DFT results

Q: What does HSEsol give for a neutral S monovacancy (V_S) (next to 3 Hg and 1 Mg) in mercury magnesium sulfide HgMgS2 (P3m1, #156) (36-atom cell)?
A: The calculated maximum bandgap in the neighbourhood of the Fermi energy is 2.185 eV and the calculated energy gap between occupied and unoccupied states is 2.185 eV.

Task: estimate the DFT (PBEsol) result for the (110) surface of Ta2ReRu (Fm-3m) (6.8 Å film).
Answer: work function φ 4.8 eV